| Compound | Space group | System | Theory | Remark | Result |
|---|---|---|---|---|---|
| 3C-SiC | F-43m | interstitial Mn, charge +1, no free-carrier scattering, 1e20 defects/cm³, 300 K, relaxation-time approximation | r2SCAN + T-matrix and Boltzmann transport | this method missed its lab check on dopants that give free carriers; the defect's scattering is probably a little low; may not be converged in the phonon mesh | 50% accumulation frequency of the lattice thermal conductivity 3.0 THz; MFP below which phonons contribute 50% of the lattice thermal conductivity 900 nm |
| Sc substituting for one Ru atom at a depth of 0.7 Å in Ru(10-10) | - | - | r2SCAN+rVV10 on rescaled rev-vdW-DF2 geometries | the same calculation in rev-vdW-DF2 missed its lab check on pure metals | substitutional energy of Sc at the Ru site (μ_Sc and μ_Ru from the pure solids) -1.47 eV; ΔE<sub>seg</sub> (this site minus the equivalent site at 4.6 Å depth) -1.15 eV |
| monoclinic HfO2 | P21/c | Pd on Hf's site, charge +1, spin 1/2, about C1 symmetry, nucleus: O with 3 Hf at 2.04 to 2.18 Å, 2.72 Å from the atom with the most spin | HSE06 | - | ¹⁷O A-tensor eigenvalue of smallest magnitude -0.77 MHz; principal component of A(¹⁷O) with the second-largest magnitude -1.14 MHz; ¹⁷O A-tensor eigenvalue of largest magnitude -28.1 MHz; A<sub>iso</sub>^core(¹⁷O) 7.53 MHz |
| zinc-blende GaAs | F-43m | Si on As's site next to a vacancy of Ga, charge -1, spin 1/2, about Cs symmetry, nucleus: Ga with 4 As at 2.45 to 2.47 Å, 2.46 Å from the atom with the most spin | HSE06 | this charge is never the stable one; the isotropic part lacks core polarization | Fermi contact term for ⁶⁹Ga -48.1 MHz; Ga-69 dipolar hyperfine constant A<sub>dip</sub> (A∥ = A<sub>iso</sub> + 2A_dip) 2.76 MHz |
| amorphous In-Ga-Zn oxide (In:Ga:Zn = 3:2:1) | - | Zn atom (bonded to 4 O at 1.93 to 2.11 Å), defect-free, quenched sample 3 | HSE06 on r2SCAN geometries | such values missed their lab check; a learned potential made the glass | ⁶⁷Zn NQCC (C_Q) 21.4 MHz |
| Ni→Ir substitution (Ni in place of Ir) at the Σ3 (112)[1-10] symmetric tilt GB in CsCl-structure IrAl | - | one solute per 0.88 nm² of boundary area | r2SCAN | not checked against measurements | solute segregation energy to the energetically preferred site from a substitutional site in bulk IrAl (negative if bound) -0.32 eV |
| gas-phase protolysis Ru(acac)2(CO)2 + HCOOH → Ru(HCOO)(acac)(CO)2 + Hacac | - | Hacac: acetylacetone (enol), acac: acetylacetonate | PBE0-D3(BJ) on a saddle from the learned potential OrbMol-v2 | not checked against measurements; DFT didn't confirm this saddle | relative electronic energy ΔE of the singlet TS (separated reactants as zero) 26.4 kJ mol⁻¹ |
| silicon | - | C<sub>i</sub>–Bi<sub>Si</sub> pair, net spin moment: 0 μB for charge +1, 1 μB for charge 0, metastable defect configuration for charge 0 | HSE06 | such values missed their lab check | emission bandwidth at 0 K for electron capture by a center of charge +1 0.07 eV; spectral width of the emission at T = 0 K (h⁺ capture, initial q = 0) 0.13 eV |
| the reaction AlH2* + NiCl2* → AlH2Cl* + NiCl* on Al-terminated NiAl(100) | - | - | RPBE//rev-vdW-DF2 | - | transition-state energy relative to the separately adsorbed reactants 0.54 eV |
| SiH3N(CH3)2 adsorbed on Si-terminated PtSi(011) (axes b < a < c) precovered with 3.8 CH2CHCH2 per nm² | - | 1.58 nm² of surface per periodic cell | optB88-vdW//rev-vdW-DF2 | the same calculation in rev-vdW-DF2 missed its lab check on clean surfaces; it binds differently on the clean surface | E<sub>ads</sub> − E<sub>ads</sub>(clean surface), positive if weaker 0.82 eV |
| ZrSiO4 | I41/amd | interstitial Ta | HSE06 | a lower state may be missing; spin-orbit coupling matters here, and is left out; less sure for a partly filled d or f shell; an unsure finite-size correction; a charge may not be stable; the host's gap may be too narrow; this method missed its lab check | (5+/4+) level relative to the valence band maximum 2.81 eV; (5+/4+) level's depth below the conduction band minimum 3.65 eV |
| gallium(III) nitride | - | Li<sub>i</sub>–Li<sub>Ga</sub> pair, charge +1, spin 1, about Cs symmetry, nucleus: Ga with 4 N at 1.91 to 1.98 Å and 1 Li at 2.63 Å, 1.98 Å from the atom with the most spin, mean of 2 alike | PBEsol on HSE06 geometries | - | ⁶⁹Ga quadrupole coupling constant 14.6 MHz; N↑ − N↓ in the atom's Voronoi cell 0.000 electrons |
| YAG (yttrium aluminum garnet) | #230 | Rh<sub>Al</sub>, lattice site of multiplicity 16 and Wyckoff letter a, bonded to 6 O, bond lengths averaging 1.92 Å | DD-RSH-CAM | - | nearest-neighbour Rh–O distance, charge state +4 1.90 Å; Rh displacement from the ideal lattice site, charge state +4 0.04 Å; nearest-neighbour Rh–O distance, charge state +2 1.91 Å; Rh displacement from the ideal lattice site, charge state +2 0.00 Å; nearest-neighbour Rh–O distance, charge state +1 1.94 Å; Rh displacement from the ideal lattice site, charge state +1 0.00 Å |
| hexagonal La2O3 | P-3m1 | Al on La's site next to Ge on La's site, charge -3, at a 4-fold site of O, C1 symmetry, local vibrational mode: the 2nd highest of 4, mainly a stretch of O-Al | PBEsol at r2SCAN's lattice | its lab check passed, but had no case like this | harmonic frequency 654 1/cm |
| clean GaSb(110) slab | - | etch step (*Sb)2(*SbCl)GaCl → the surface without it + GaCl(g) (GaCl leaving; once the site has reacted with 1 Cl2), simulation cell with a 1.58 nm² cross-section parallel to the surface | r2SCAN+rVV10 | it's only for a move to another site; the saddle may be that of another motion | Ga–Sb separation at the saddle point (shortest of 3 bonds broken in the reaction) 2.95 Å; Ga–Sb separation at the saddle point (longest of 3 bonds broken in the reaction) 5.16 Å; lower bound on the magnitude of the transition-state imaginary frequency 95 1/cm |
| alpha-phase Al<sub>2</sub>O<sub>3</sub> with a clean exposed (0001) plane | - | ordered monolayer of the carboxylic acid C8H8O2 (R-COOH → RCOO* + H*, R = benzyl, H* on a surface anion), 2-molecule cell, 3.41 molecules/nm² | r2SCAN+rVV10 on rev-vdW-DF2 geometries | this kind of calculation missed its lab check; such changes were mostly too negative | WF shift vs. uncoated substrate (flat-band vacuum-level step) -1.18 eV |
| fluorinated bixbyite In<sub>2</sub>O<sub>3</sub>(111), F areal density 3.4 × 10¹⁴ cm⁻² | - | ligand transfer F* + Al(CH3)3 → CH3* + AlF(CH3)2, which hands CH3 to a top In atom (originally bonded to 3 O and 3 F; already with 2 CH3 in place of as many F; already 2.7 Å from its original site), simulation cell with a 1.78 nm² cross-section parallel to the surface | r2SCAN+rVV10 | other bonds change too | zero-point contribution to the reaction energy with reactants and products both at infinite separation 0.03 eV |
| amorphous In-Ga-Zn oxide (In:Ga:Zn = 2:1:2) | - | In atom (with a share of the trapped electrons; neighbours O at 2.02, 2.06 and 2.16 Å; nearest metal Zn at 2.70 Å; 1.62 Å from the defect) at an O vacancy (charge 0; the missing O was bonded to 1 In, 1 Ga and 1 Zn; nearest metals Ga at 1.6 Å, In at 1.6 Å, Zn at 2.0 Å, In at 3.3 Å and Zn at 3.4 Å) | HSE06 on r2SCAN geometries | such values missed their lab check, which had only other elements; a learned potential made the glass; the sign means little, as η is near 1 | ¹¹⁵In quadrupolar coupling constant C_Q 284 MHz; quadrupolar asymmetry parameter η<sub>Q</sub> 0.93 |
| ordered Hf<sub>0.5</sub>Zr<sub>0.5</sub>O<sub>2</sub> | #7 | Ti<sub>Hf</sub>–C<sub>O</sub> pair, polar orthorhombic phase, Hf and Zr in alternate (001) planes, charge +2, on the O site with 2 Hf at 2.04 to 2.13 Å and 1 Zr at 2.17 Å, atom: C with 2 O at 1.46 to 1.48 Å, 1 Ti at 1.98 Å and 1 Hf at 2.32 Å, part of the defect | r2SCAN | - | C Bader charge q (ground state) 0.15 e |
| an extra In atom in amorphous Y2O3 | - | charge +3, mean over cells' lowest sites | r2SCAN | a learned potential made the glass | Bader effective charge of In, positive for electron loss 1.87 e; net spin moment 0.0 μB |
| amorphous InGaZnO4 with 6.9 OH per nm² | - | band of the Ga-O stretch of O bonded to Ga and Si (mixed with the symmetric Si-C stretch of CH3 bonded to Si; Si-O stretch of O bonded to Ga and Si; one mode per cell) at the reacting site before the step O-H* + O-SiMe2(NMe2)* → (O)2SiMe2* + HNMe2 (earlier: SiMe2(NMe2)2 binds at O-H and loses NMe2 as HNMe2), 1.2 nm² cell | PBEsol | one small patch, and a learned potential made the glass | mean length of the bonds involved in the stretch 1.801 Å |
| amorphous In-Ga oxide (In:Ga = 1:1) | - | Ga atom (bonded to 5 O; 3.67 Å from the defect) at an O vacancy holding two H (charge +2; as one H on metal and a hydroxyl; the missing O was bonded to 2 In and 1 Ga; nearest metals Ga at 1.8 Å, In at 2.3 Å, In at 2.9 Å, In at 3.7 Å and Ga at 3.7 Å) | LAK on r2SCAN geometries | such values missed their lab check; a learned potential made the glass | ⁷¹Ga NMR quadrupolar coupling parameter C_Q -14.0 MHz |
| wurtzite AlN | P63mc | B on Al's site next to Sc on Al's site, in its lowest form at each charge | HSE06 | its two charges lie on unlike sites or axes; not checked against measurements | (+1/0) charge transition level above the VBM at -1.5% hydrostatic volume change 0.700 eV; (+1/0) charge transition level above the VBM at +1.5% hydrostatic volume change 0.944 eV; Fermi level above E<sub>V</sub> at which the stable charge state changes between +1 and 0, with -2% biaxial strain in the (001) plane 0.751 eV; Fermi level above E<sub>V</sub> at which the stable charge state changes between +1 and 0, with +2% biaxial strain in the (001) plane 0.910 eV; (+1/0) charge transition level above the VBM at -1% strain under uniaxial stress along [100], most favorable defect orientation 0.872 eV; (+1/0) charge transition level above the VBM at +1% strain under uniaxial stress along [100], most favorable defect orientation 0.856 eV |
| diamond:B (Fd-3m host, 0.781% B occupancy of the C sites, 1.4×10²¹ dopants per cm³) | - | periodic neutral impurities, r2SCAN lattice of the undoped host, spin-orbit coupling neglected | HSE06 on r2SCAN geometries | this method missed its lab check | hole Drude effective mass 0.506 m₀; intraband plasma frequency 1.94 eV |
| heterostructure of Al<sub>2</sub>O<sub>3</sub> on 4H-SiC with (0001) substrate orientation | - | Al atom (bonded to 1 O at 1.79 Å, 1 C at 1.99 Å and 2 Al at 2.57 to 2.59 Å; 1.2 Å from the defect's centre; 1.2 Å into the amorphous Al2O3 from the interface at the C face (000-1) of 4H-SiC) at an O vacancy (charge -1; spin moment 1 μB; 1.8 Å into the amorphous Al2O3 from the interface at the C face (000-1) of 4H-SiC) in a stack | r2SCAN ΔSCF on HSE06 geometries | atoms' shifts narrowly missed their lab check; one small model of the interface; the mean of any spin-split line; the frozen core made Al's shifts 12% off in test molecules | Al 2p binding energy shift with respect to the same atom without the defect -1.99 eV |
| one Se atom on free-standing graphene with a six-atom hole (one ring) whose 6 rim atoms are replaced by O | - | - | transition-state theory on HSE06-D3(BJ) on r2SCAN+rVV10 geometries | not checked against measurements; the atom probably desorbs more easily than it passes; assumes that the spin changes freely; rough, by a factor of ten or more; no tunnelling | log₁₀(k/s⁻¹) for through-sheet barrier crossing from the landing site at 25 °C -9.7; log₁₀(k/s⁻¹) for through-sheet barrier crossing from the landing site at 400 °C 2.9 |
| Rh(211) step surface with an atomic H adlayer | - | hydrogen coverage 9.9 nm⁻² | r2SCAN+rVV10 on rescaled rev-vdW-DF2 geometries | the same calculation in rev-vdW-DF2 missed its lab check on pure metals; the slab may have a lower magnetic state | average H binding energy per atom relative to gas-phase ½ H<sub>2</sub>, negative when exothermic -0.61 eV |
| oxygen interstitial close to the amorphous Al<sub>2</sub>O<sub>3</sub>/amorphous InGaZnO<sub>4</sub> interface | - | 3.0 Å inside amorphous InGaZnO<sub>4</sub> from interface 2, coordinated by 1 In, 1 O and 1 Zn in the 0 charge state and by 1 Al, 2 In and 1 Zn in the -2 state | HSE06 | one site in one model; a metastable level; the glass itself may hold the carrier; not converged with the cell's size; its depth differs with its charge; this method missed its lab check | thermodynamic transition level ε(0/-1) relative to the valence band maximum of amorphous InGaZnO<sub>4</sub> 1.83 eV; (0/-1) charge transition level below the CBM of amorphous InGaZnO<sub>4</sub> 0.80 eV; thermodynamic transition level ε(0/-1) relative to the valence band maximum of amorphous Al<sub>2</sub>O<sub>3</sub> 1.73 eV; (0/-1) charge transition level below the CBM of amorphous Al<sub>2</sub>O<sub>3</sub> 3.71 eV |
| silicon-rich hydrogenated amorphous silicon nitride (SiN:H) with 13% H (modelled as Si52N56H16) | - | reaction Si-Si + H2 → Si-H + H-Si of one molecule with one Si-Si bond, at one 2.43 Å bond picked as typical, with the attacked Si bonded to 1 H, 2 N and 1 Si, and the leaving Si to 3 N and 1 Si at angles of 91°, 98° and 145° to the bond | r2SCAN+rVV10 | barely checked against measurements; the glass is a bond-switching model; other bonds change too; probably about 0.2 eV too low, to judge by coupled cluster on molecules | transition-state energy relative to the gas-phase molecule and pristine glass 2.23 eV; ΔE‡ relative to the molecule's lowest minimum beside the bond 2.30 eV |
| α-cristobalite SiO<sub>2</sub>(101) surface with 4.9 single silanol groups/nm² | - | reaction Y-O-H* + AlMe3 → Y-O-AlMe2* + CH4 (next cycle's ligand exchange; following O-H* + YCp3 → O-Y(C5H5)2* + CpH and then O-Y(C5H5)2* + H2O → O-Y(C5H5)(OH)* + CpH and then O-Y(C5H5)(OH)* + H2O → O-Y(OH)2* + CpH; the grafted Y is bonded to three O and one OH of the surface), calculated in a cell of 1.63 square nanometers | r2SCAN+rVV10 | this method missed its lab check on barriers; a surface group had already gained or lost an atom, unlike in the equation; the starting fragment isn't quite the equation's | forward barrier from the adsorbed state 1.16 eV; energy of the transition state with respect to the infinitely separated reactants -0.95 eV; E<sub>a</sub>,rev (from adsorbed products) 1.61 eV |
| first saddle point along the Si–O bond-breaking path for Si(OSiH<sub>3</sub>)(OH)<sub>2</sub>-OH (SiO<sub>2</sub> cluster model) + H2O in the aqueous phase | - | 3 further explicit waters, in pure water, associative path; at this point: Si-O forms | B3LYP-D4/C-PCM | - | internuclear distance of the scissile Si–O bond to the leaving group 1.658 Å; magnitude of the imaginary vibrational frequency 121 1/cm; r(Si–O, forming) 2.232 Å; bond angle between the attacking and departing groups 81 ° |
| near-interface Zn_Al in an a-Al<sub>2</sub>O<sub>3</sub>/a-InGa<sub>3</sub>Zn<sub>2</sub>O<sub>8</sub> stack | - | distance to interface 2 = 2.0 Å, in a-Al<sub>2</sub>O<sub>3</sub>, O coordination number 4 | HSE06 | one site in one model; involves a charge at which the stack's own anions bond to each other; not converged with the cell's size; this method missed its lab check; includes rebonding | ΔQ = (Σ m<sub>i</sub> ΔR_i²)^½ between charge states +1 and -1 11.9 amu^½ Å |